First-principles data

We ran r²SCAN on V₄Rh₅As₅ [I4̄] and found that its computed E_g^dir is 0.90 eV.

We ran r²SCAN on Hf₂Zn₃Al [Pmm2] and found that its 400–700 nm absorption cross section per volume of a sphere in water in the small-particle limit is 15 μm²/μm³ and its 700–1350 nm absorption cross section per volume of a sphere in water in the small-particle limit is 5.6 μm²/μm³.

When β-K2SO4-type Cs2SeO4 [Pnma] is calculated with r2SCAN shifted to the HSE06 gap, the threshold energy for direct absorption of 1 per micrometer is 7.00 eV, the computed absorption onset relative to the band gap is 0.93 eV, the threshold energy for direct absorption of 10 per micrometer is 7.27 eV, the absorption coefficient at 589 nm from direct transitions is 0.00 per μm and the photovoltaic efficiency limit of a 0.5 μm film from direct optical transitions is 0.0 %.

When Zn(NO₃)₂·2H₂O [P2₁/c] is calculated with r2SCAN+rVV10, the elastic tensor component C44 is 25.0 GPa, the elastic tensor component C55 is 23.7 GPa, the elastic tensor component C66 is 14.5 GPa, the elastic tensor component C15 is -4.7 GPa, the elastic tensor component C25 is 1.6 GPa and the elastic tensor component C35 is -3.9 GPa.

We ran r2SCAN+rVV10 on triclinic (NH₄)₂Mo₄O₁₃ and found that its average atomic basin volume of nitrogen from Bader analysis is 15.1 Å³, its average atomic basin volume of hydrogen from Bader analysis is 2.6 Å³, its average atomic basin volume of molybdenum from Bader analysis is 9.4 Å³ and its average atomic basin volume of oxygen from Bader analysis is 15.4 Å³.

When NaAu₂Sb₂ [C2/m] is calculated with r2SCAN+rVV10, the bare conduction-electron plasma energy E_p is 3.92 eV, the lowest of the three principal unscreened plasma energies is 2.59 eV, the lowest bulk plasmon energy is 12.54 eV, the solar absorptance α_s (opaque) is 51 %, the luminous transmittance T_lum for a 10 nm thin film is 29 % and the bandwidth of hyperbolic dispersion is 0.00 eV.

When CaRhGa2 [Pnma] is calculated with r²SCAN, the plasma frequency is 2.27 eV, the rms band velocity at the Fermi level is 3.43 ×10⁵ m/s, the product of resistivity and mean free path is 34.7 ×10⁻¹⁶ Ω m², the lowest plasma frequency ω_p is 2.00 eV, the maximum plasma frequency is 2.66 eV and the ρλ product along the best axis is 27.8 ×10⁻¹⁶ Ω m².

When Hf₂Co₂Pt₂ZnAl [P4̄m2] is calculated with r²SCAN, the magnitude of the Co spin magnetic moment with spin-orbit coupling is 1.65 Bohr magnetons.